First-principles data

DFT-HSE06 run on CaMoO4 (calcium molybdate) (I41/amd) finished: E_f = -2.53 eV atom⁻¹ [measured: CaMoO4 (I41/a): formation enthalpy -1541.4 kJ/mol (single crystal, 298 K)]
DFT-HSE06 run on ilmenite SnTiO3, 2D sheet, number of layers: 1 finished: VBM depth below vacuum = 6.08 eV
HSE12s run on WV2O6 (P42/mnm), (100) surface, 9.3 Å film (remark: doubtful: the run may have ended in a false, metastable or unconverged electronic or spin state) finished: net magnetization = 0.44 μB/atom
mBEEF run on CeAgGe (P63mc), (11-20) surface, 9.0 Å film (remark: doubtful: it includes the strain energy of another functional's geometry) finished: surface energy per unit area = 0.96 J m-2
WC run on rock-salt lutetium monosulfide (Fm-3m) finished: DOS within ~0.4 eV of E_F = 0.388 states/eV per atom
DFT-r2SCAN run on BaVNiP2(1 0 0) surface (I-4m2), film 7.7 angstroms in thickness finished: electron work function = 3.78 eV
DFT-r2SCAN run on CeNiB4 (I4/mmm) finished: length of lattice vector a = 7.599 angstrom, unit cell dimension c = 8.572 angstrom [measured: a = 7.626, c = 8.6 Å (298 K)]
r2SCAN-L run on VWMoPd (I4mm) (remark: doubtful: it includes the strain energy of another functional's geometry) finished: E_f = -0.02 eV atom⁻¹
DFT-r2SCAN run on La2Pt2Sn (P2/m) finished: length of lattice vector a = 4.329 angstrom, b lattice parameter = 3.876 angstrom, unit cell dimension c = 7.829 angstrom, density = 10.35 g/cm3, avg. NN distance r_NN = 2.895 angstrom, average distance from Pt to its 9 nearest neighbors = 3.028 angstrom
r2SCAN+rVV10 run on SrRuFeO6 (P312) finished: E_f = -1.72 eV atom⁻¹
DFT-PBEsol run on Ca2PdAl3(10-10) surface (P63/mmc), film 14.5 angstroms in thickness finished: surface energy per unit area = 0.92 J m-2
GAM run on Mg6Ga5N (R-3c), neutral Mg_i, 24-atom supercell, elemental reference states (remark: doubtful: it includes the strain energy of another functional's geometry) finished: defect formation enthalpy ΔH_f = 1.08 eV
DFT-r2SCAN run on Sc4IrCoNi2(11-20) surface (R-3m), film 8.9 angstroms in thickness finished: electron work function = 3.82 eV
DFT-PBEsol run on anti-CdI2-type dititanium oxide, Ag_Ti, substituted fraction x = 1/18 finished: substitution energy E_sub = 2.56 eV
PBEsol+D3(BJ) run on CdAl4AsP3S (Pm) (remark: doubtful: it includes the strain energy of another functional's geometry) finished: E_f = -0.51 eV atom⁻¹
rev-vdW-DF2 run on IrNiSe4 (C2/m), neutral v_Se (next to 2 Ir and 1 Ni), simulation box of 36 atoms finished: DOS within ~0.4 eV of E_F = 0.461 states/eV per atom
DFT-r2SCAN run on Pb6SnS7 (Immm) finished: length of lattice vector a = 4.209 angstrom, b lattice parameter = 5.955 angstrom, unit cell dimension c = 29.47 angstrom
r2SCAN+rVV10+SOC run on Pb4SnSe2Te3 (Fmm2), Sb_Pb (site 3 of 4), substituted fraction x = 1/12 (remark: doubtful: it includes the strain energy of another functional's geometry) finished: substitution energy E_sub = 1.39 eV
DFT-PBEsol run on ordered Ga0.4Al0.6N (Imm2) finished: average volume per atom = 10.8 Å^3/atom
r2SCAN+D3(BJ)-ATM+SOC run on TaPtCuZn(1 1 0) surface (F-43m), film 8.7 angstroms in thickness finished: DOS within ~0.2 eV of E_F = 0.603 states/eV per atom
DFT-HSE06 run on BaTeI (Immm), (010) surface, 13.0 Å film finished: avg. NN distance r_NN = 3.228 angstrom, extent of the slab's atomic coordinates along the surface normal = 12.64 angstrom, separation of the closest pair of atoms = 2.766 angstrom
r2SCAN+D3(BJ)+SOC run on Ir2CuAl4(10-11) surface (R-3m), film 10.8 angstroms in thickness finished: electron work function = 4.21 eV
DFT-PBEsol run on Co2PdPtNi8 (C2/m) finished: net magnetization = 0.78 μB/atom
DFT-PBEsol run on Ti3VWC5 (R3m), P_C (site 4 of 5), substituted fraction x = 1/20 finished: substitution energy E_sub = 0.85 eV
DFT (LDA) run on Mg2Pd3As2 (C2/m), (010) surface, 9.2 Å film (remark: doubtful: it includes the strain energy of another functional's geometry) finished: surface energy per unit area = 1.27 J m-2
DFT-PBEsol run on Hf3Co (Cmcm) finished: average volume per atom = 18.5 Å^3/atom
DFT-PBEsol run on Hf2NiP(0 1 0) surface (P21/m), film 3.6 angstroms in thickness finished: avg. NN distance r_NN = 2.397 angstrom, extent of the slab's atomic coordinates along the surface normal = 1.929 angstrom, separation of the closest pair of atoms = 2.334 angstrom
DFT (LDA) run on Nb6Mo(1 0 0) surface (C2/m), film 15.3 angstroms in thickness (remark: doubtful: it includes the strain energy of another functional's geometry) finished: surface energy per unit area = 2.78 J m-2
DFT-PBEsol run on MgPd2Sb (Fm-3m), (110) surface, 4.6 Å film finished: surface energy per unit area = 0.84 J m-2
PBEsol0 run on CaAg2S2 (P-3m1), Hg_Ag, substituted fraction x = 1/18 finished: calculated energy of the lowest unoccupied state relative to the highest occupied state = 0.890 eV, total magnetization of the cell = 1 μB, largest on-site spin moment = 0.221 μB
DFT-HSE06 run on FeCo3Ni3 (P63/m), neutral Fe-on-Ni antisite, 28-atom cell (remark: doubtful: the cells may be in different spin or electronic states, so their differences needn't come from the stated change) finished: DOS within ~0.4 eV of E_F = 0.276 states/eV per atom, spin polarisation of the electronic states near the Fermi level = -22.30 %, total magnetization of the cell = 45.43 μB, largest on-site spin moment = 3.294 μB
DFT-PBEsol run on InGaAs2 (Amm2) finished: DOS within ~0.4 eV of E_F = 0.342 states/eV per atom